Calculated properties

We ran optB88-vdW//r2SCAN+rVV10 on the reaction [C4H9S]* + ZnEt2 → Et* + [C4H9S]ZnEt (ZnEt2 = diethylzinc) at a full inhibitor layer of butanethiol (bound by BuSH + OH* → C4H9S* + H2O; 3.3 per nm²) on OH-terminated amorphous HfO2 (6.7 OH nm⁻²) (lateral cell area: 1.19 nm²) (remark: not checked against measurements; one patch of a glass that a learned potential made) and found that its reaction energy (from the separated reactants to the separated products) is 1.03 eV. We ran transition-state theory on rev-vdW-DF2//r2SCAN+rVV10 on the reaction Ru(cymene)(chd) → C16H21Ru* + H* (by C-H scission; Ru(cymene)(chd) = (1,3-cyclohexadiene)(p-cymene)ruthenium) at a full inhibitor layer of bis(dimethylamino)dimethylsilane (bound by SiMe2(NMe2)2 → SiC6H17N2* + ½ H2; 1.9 per nm²), less one molecule per cell, on clean ruthenium (0001) surface (in-plane cell area 1.57 nm², pressure of the gas 10 Pa) (remark: not checked against measurements; a spectator ligand has slipped on or left its metal; assumes that the H is carried off; from a constrained structure, not a true saddle; the top may be a constrained point on the way into the layer; with estimated vibrations) and found that its log10 of the net rate per site in s⁻¹, ignoring competing reactions (150 °C) is 0.4, its log10 of the net rate per site in s⁻¹, ignoring competing reactions (250 °C) is -0.2 and its log10 of the net rate per site in s⁻¹, ignoring competing reactions (350 °C) is -0.6.